WF₆ adsorbate on the (110) face of fluorinated rutile SnO₂, 4.7 terminal F/nm² and 4.7 bridging F/nm², adsorbed as the whole molecule, 0.78 per square nanometre by ωB97M-V//r²SCAN+rVV10 (remark: not checked against measurements; depends on the slab's thickness) -> E_ads (negative for stable adsorption) -0.37 eV
AlMe2Cl adsorbed on hydroxylated MgO(111), with 13.1 bridging OH per nm², coverage 1.09 per nm², intact by rev-vdW-DF2//r²SCAN+rVV10 (remark: not checked against measurements; counts from the monomer, though the vapour can be largely dimers) -> E_ads (negative for stable adsorption) -1.85 eV
TiO₂:Hf (rutile, 1 Hf_Ti in 8 f.u.), (110) film clamped to the lattice of RuO2, space group P1, the ideal rutile cell's axes a ≤ b, single domain at 0 K and fixed strain by LDA (remark: the same calculation in r2SCAN+rVV10 missed its lab check; functionals disagree on how polar it is; for one orientation of the dopants; seems to include a switch that may be irreversible; the cell is polar, so this may be a frozen ferroelectric's response; undoped rutile TiO2 comes out much too soft) -> through-thickness large-signal dielectric constant κ for a ±1 MV/cm field swing 285, induced polarization along the film normal at E = 1 MV/cm (stiffer bias polarity) 21.77 μC/cm², out-of-plane energy storage density at 1 MV/cm (stiffer polarity) 7.50 J/cm³
bare TiN(100) slab, WCl5 adsorbed on a full inhibitor layer of butanethiol (bound by BuSH → C4H9S* + ½ H2; 5.6 per nm²), supercell area of 1.78 nm² by transition-state theory on r²SCAN+rVV10 (remark: not checked against measurements; the reference layer relaxed to a lower form; with estimated vibrations) -> Arrhenius activation energy Ea,des for desorption of the intact molecule, T = 400 °C 0.51 eV, log10 of the pre-exponential for desorption of the adsorbed molecule without reaction, in s⁻¹, at 400 °C 17.0, log10(k_des/s⁻¹) for molecular desorption at 250 °C 12.0, log10(k_des/s⁻¹) for molecular desorption at 400 °C 13.1
amorphous In-Ga-Zn oxide (In:Ga:Zn = 2:2:1), O atom (bonded to 3 In and 1 Ga; 3.76 Å from the defect) at interstitial H (charge -1; as a hydroxyl; nearest metals Ga at 2.6 Å, In at 2.6 Å, Ga at 2.6 Å, In at 2.7 Å and Ga at 3.1 Å) by r2SCAN (remark: not checked against measurements; a learned potential made the glass; it may ionize in a larger cell; metals trap two of the electrons, and in HSE06 such forms are almost never as stable as charge +1; without the cell's charged background, about 0.2 eV higher per unit of positive charge; with the core hole its sign may differ) -> initial-state O 1s core-level binding energy shift relative to the O average in the defect-free film 0.21 eV, initial-state O 1s core-level shift (CLS) from the same atom's binding energy in the pristine structure -0.05 eV
W (tungsten) (Im3̄m), Te replacing W at the peak of the γ-surface path for a 1/2[11̄1] displacement on (110) by PBEsol on r²SCAN geometries (remark: not checked against measurements) -> ΔE_seg (site adjacent to the fault plane, nearest position, negative = segregation favored) -1.285 eV
CaIrSi₃ (I4mm), cell and coordinates from the r²SCAN meta-GGA by PBEsol + Boltzmann transport with a constant mean free path (remark: not checked against measurements) -> transverse ordinary magnetoresistance Δρ/ρ0 (three-axis mean, B × mean free path = 100 T·nm) 1.4 %, transverse ordinary magnetoresistance Δρ/ρ0 (three-axis mean, B × mean free path = 1000 T·nm) 36 %, relative resistivity change from orbital motion in a longitudinal magnetic field, averaged over three axes at Bℓ = 100 T nm 0.48 %, relative resistivity change from orbital motion in a longitudinal magnetic field, averaged over three axes at Bℓ = 1000 T nm 14 %
clean (0001) surface of ruthenium, reaction [C7H5O]* + Ru(tmm)(CO)3 → [C7H5O]Ru(tmm)(CO)2* + CO (Ru(tmm)(CO)3 = tricarbonyl(trimethylenemethane)ruthenium) at a full inhibitor layer of benzaldehyde (bound by benzaldehyde → C7H5O* + ½ H2; 2.5 per nm²), less one molecule per cell,, A = 1.57 nm², P = 10 Pa by transition-state theory on rev-vdW-DF2//r²SCAN+rVV10 (remark: not checked against measurements; with estimated vibrations) -> lg(r_net / s⁻¹) per site, competing pathways excluded, T = 150 °C -14.1, lg(r_net / s⁻¹) per site, competing pathways excluded, T = 250 °C -11.7, lg(r_net / s⁻¹) per site, competing pathways excluded, T = 350 °C -10.0
free-standing (1̄11) slab of monoclinic (P21/c) HfO₂ with 6 cation layers, adsorbate-free, 2 Gd substituted for Hf and 1 O removed per 44 Å² cell, Gd at surface cation sites by one-shot HSE06 on r²SCAN+rVV10 orbitals and geometries (remark: the same calculation in r2SCAN+rVV10 missed its lab check) -> segregation energy E_seg relative to the centre of the film (negative if favourable) -1.220 eV per Gd
threefold-coordinated Si atom bonded to two N and one O, close to the Si₂N₂O/Si(001) interface, 3.4 Å into the amorphous Si2N2O from interface 2, total charge 0, reaction: Si• + H2 → Si-H + H by HISS + transition-state theory with a kT/h prefactor (remark: one path at one site in one model; the released atom ends up bonded, not free; an end point may not be fully relaxed; not checked against measurements) -> order of magnitude, log10(k/s⁻¹), of the forward rate with zero-point vibrational energy correction at 125 °C 4.4, order of magnitude, log10(k/s⁻¹), of the forward rate with zero-point vibrational energy correction at 400 °C 8.1
InP (indium phosphide), indium vacancy defect, charge 0, spin 1/2, about Cs symmetry, nucleus: P with 4 In at 2.54 to 2.62 Å, 6.15 Å from the atom with the most spin, mean of 2 alike by HSE06 (remark: a lower, rearranged state exists; the state is in doubt; the isotropic part lacks core polarization) -> isotropic ³¹P hyperfine coupling constant 148 MHz, axial hyperfine parameter b of phosphorus-31 (with A∥ = a + 2b) 8.88 MHz
RhAl (rhodium aluminide) (Pm3̄m), copper atoms randomly occupying aluminum lattice sites, 24% of Al sites, equivalent to 11.8 per 100 total lattice sites by PBEsol -> typical nearest-neighbour Cu–Cu separation 2.92 Å, typical interatomic distance from copper to the closest aluminum atom 2.91 Å, typical interatomic distance from copper to the closest rhodium atom 2.55 Å, typical nearest-neighbour Al–Al separation 2.95 Å, typical interatomic distance from aluminum to the closest rhodium atom 2.52 Å, typical nearest-neighbour Rh–Rh separation 2.94 Å
the gas-phase reaction CH3CH2OH + Si(OCH3)(OSiH3)3 → Si(OH)(OSiH3)3 + CH3CH2OCH3, second reactant: a molecular model of a methoxy group; surface modeled: silica by PW6B95-D3(BJ)//ωB97X-D3(BJ) (remark: not checked against measurements) -> ΔH‡(298 K) relative to separated reactants on the singlet surface 266.5 kJ/mol
Hf₀.₅Zr₀.₅O₂:Gd,Ta (6.25 and 6.25 cat%, respectively) in the monoclinic P21/c phase, no applied stress, one SQS realization with cell contents Hf₁₄Zr₁₄Gd₂Ta₂O₆₄ by HSE06 (remark: not checked against measurements) -> smallest of the three pseudocubic lattice parameters 5.154 Å, intermediate pseudocubic lattice constant 5.197 Å, longest edge of the pseudocubic cell 5.329 Å
low-density amorphous structure of InGaZnO₄ at 5.24 grams per cubic centimetre, Ga atom (bonded to 4 O; 3.36 Å from the defect) at interstitial H (charge -1; as H on metal; nearest metals Zn at 1.6 Å, Zn at 1.8 Å, Zn at 3.3 Å, Ga at 3.4 Å and Ga at 3.7 Å) by r2SCAN (remark: not checked against measurements; a learned potential made the glass; usually not the lowest form at this charge; without the cell's charged background, about 0.2 eV higher per unit of positive charge; with the core hole its sign may differ) -> initial-state Ga 1s core-level binding energy shift relative to the Ga average in the defect-free film -0.20 eV, initial-state Ga 1s core-level shift (CLS) from the same atom's binding energy in the pristine structure 0.05 eV
Al₂Sc (Fd3̄m), Sc_Al-V_Al pair by r2SCAN (remark: not checked against measurements) -> binding energy (energy released on pairing) for Al vacancy and Sc on Al's site 0.47 eV